Computed values

[ωB97M-V//PBE0-D3(BJ)] gas-phase reaction BiH2(NiPr2) → BiH + HNiPr2 (remark: not checked against measurements; spin-orbit coupling is treated only roughly): ΔH_rxn at 298 K = -35.0 kJ mol⁻¹, ΔG_r at 298 K and 1 bar = -79 kJ mol⁻¹, ΔG_r at 500 K and 1 bar = -109 kJ mol⁻¹, ΔG_r at 700 K and 1 bar = -138 kJ mol⁻¹